DFT-PBEsol run on monoclinic PtVGeSi in Pm, #6 finished: density ρ = 9.732 g/cm3, nearest-neighbor distance averaged over all atoms = 2.460 Å, unit-cell parameter a = 5.701 Å, unit-cell edge length b = 3.253 Å, cell length c = 6.380 Å, conventional-cell β = 91.05 degrees
DFT-PBEsol run on pyrite-type PdS2 finished: density ρ = 5.641 g/cm3, nearest-neighbor distance averaged over all atoms = 2.194 Å, unit-cell parameter a = 5.856 Å, mean S-site bond distance (CN = 4) = 2.374 Å; vs experiment: PdS2 (Pbca): density = 4.75 g/cm³